Crystal, Case, Functional, Remark, Result
4H-SiC(0001̄) passivated with hydrogen except at the sites involved, "reaction F* + H* → HF(g) (recombinative desorption) at two neighbouring top atoms (C-F and C-H), 0.98 nm² supercell", RPBE//r2SCAN+rVV10, not checked against measurements, "energy of reaction including desorption of the gaseous product 2.49 eV; energy of reaction to the adsorbed products, without desorption 2.25 eV; E_des of the gas-phase product 0.24 eV"
"SiCl₃CH₃(ads) → SiCl₂CH₃(ads) + Cl(ads) on NiSi(010) (Ni/Si termination, b < a < c)", -, optB88-vdW//rev-vdW-DF2, not checked against measurements, reaction energy at infinite separation of the adsorbed species -1.05 eV
step Al(hfac)(CH₃)* → Al(CH₃)* + hfac* on the Rh(100) surface, hfac: hexafluoroacetylacetonate, RPBE//rev-vdW-DF2, this method puts whole depositions too far uphill, reaction energy at infinite separation of the adsorbed species 0.41 eV
reaction Hf(CH3)2Cp2* → Hf(CH3)2(Cp)* + (Cp)* on Hf/N-terminated HfN(100), -, optB88-vdW//rev-vdW-DF2, "this method puts whole depositions too far uphill; an adsorbed state has a lower form, perhaps behind a barrier", reaction energy at infinite separation of the adsorbed species -1.78 eV
dimerized Si₀.₅Ge₀.₅(100)-(2×1) with all dimer atoms singly capped by fluorine, "etch step (*Si)GeF3 + *Ge-F → *Si + *Ge + GeF4(g) (GeF4 leaving, with a neighbour's F; once the site has reacted with 2 F2), at the Ge that starts bonded to F at 1.70, F at 1.76, F at 1.76, F at 2.27 and Si at 2.37 Å, whose 2.37 Å bond breaks, 1.22 nm² cell", rev-vdW-DF2//r2SCAN+rVV10, r2SCAN+rVV10 missed its lab check on desorption; may include the relief of strain in an etched pit; one random arrangement of the alloy, reaction energy E_rxn with the separated products as the final state 1.29 eV; desorption energy E_des of the volatile product 0.40 eV
the reaction Al(Me-amd)(CH3)* → Al(CH3)* + Me-amd* on Al/Ru-terminated RuAl(110), "Me-amd: N,N'-dimethylacetamidinate", rev-vdW-DF2, this method puts whole depositions too far uphill, reaction energy at infinite separation of the adsorbed species -0.10 eV
the reaction Cu(hfac)(cod)* → Cu(CF3C(O)CC(CF3)O)(cod)* + H* on Al/Cu-terminated θ-CuAl2(101), "cod: 1,5-cyclooctadiene, hfac: hexafluoroacetylacetonate", RPBE//rev-vdW-DF2, this method puts whole depositions too far uphill, reaction energy at infinite separation of the adsorbed species 0.76 eV
H-terminated Si(100)-(2×1) (one H per dimer atom), "etch step (*Si)2(*SiH)SiH + H2O2(g) → (*Si)(*SiH)SiH(OH) + *Si(OH) (H2O2 breaking the Si-Si back bond; doped with As; As in place of a subsurface Si, two bonds from the site), 1.18 nm² surface cell", r2SCAN+rVV10, "not checked against measurements; a state is metallic, and so sensitive to the k-mesh; for very heavy doping, and the dopant's effect is uncertain by about 0.1 eV; other bonds change too", E_rxn (product minus isolated reactants) -4.21 eV